{"formula": "Zr2IrAl8", "sg": "P4/mmm", "case": "193Ir Mössbauer spectrum", "xc": "DFT (r2SCAN)", "Ir Mössbauer isomer shift with respect to iridium metal [mm/s]": 0.75}
{"formula": "MgHfIrPt", "sg": "No. 216", "case": "193Ir nuclear gamma resonance (NGR) spectrum", "xc": "DFT (r2SCAN)", "Ir Mössbauer isomer shift with respect to iridium metal [mm/s]": 1.14, "electric quadrupole splitting at the iridium nucleus [mm/s]": 0.00}
{"formula": "Ti8Nb2Ir", "sg": "No. 12", "case": "193Ir nuclear gamma resonance (NGR) spectrum", "xc": "DFT (r2SCAN)", "Ir Mössbauer isomer shift with respect to iridium metal [mm/s]": 2.04}
{"formula": "Hf2ZrNiIr2Al3", "sg": "Amm2", "case": "193Ir Mössbauer spectrum", "xc": "DFT (r2SCAN)", "Ir Mössbauer isomer shift with respect to iridium metal [mm/s]": 1.90}